We ran Boltzmann equation in PET-MAD, on a structure that the potential relaxed and DFT didn't on ordered Mg0.75Zn0.25Te (space group P-43m) (temperature: 300) and found that its average κ_L at 300 K (MLIP, BTE) is 12.82 W/mK, its κ_L along the highest-κ_L direction (BTE, MLIP, 300 K) is 12.82 W/mK, its min. principal κ_L (300 K, BTE, MLIP) is 12.82 W/mK, its ratio of maximum to minimum directional lattice thermal conductivity at 300 K from the Boltzmann transport equation with a machine learning interatomic potential is 1.00, its MLIP-BTE average κ_lat at 300 K with no isotope scattering is 13.39 W/mK and its off-diagonal fraction κ_OD/κ_L at 300 K (phonon Boltzmann transport, MLFF) is 1.13 %. We ran Boltzmann equation in PET-OMat, on a structure that the potential relaxed and DFT didn't on the calcium vanadium oxide Ca2VO3 (space group P-3m1) (temperature: 300) (remark: without scattering by spins) and found that its average κ_L at 300 K (MLIP, BTE) is 22.65 W/mK, its κ_L along the highest-κ_L direction (BTE, MLIP, 300 K) is 23.07 W/mK, its min. principal κ_L (300 K, BTE, MLIP) is 21.80 W/mK, its ratio of maximum to minimum directional lattice thermal conductivity at 300 K from the Boltzmann transport equation with a machine learning interatomic potential is 1.06, its MLIP-BTE average κ_lat at 300 K with no isotope scattering is 23.44 W/mK and its lattice thermal conductivity κ_a at 300 K (Boltzmann transport, ML potential) is 23.07 W/mK.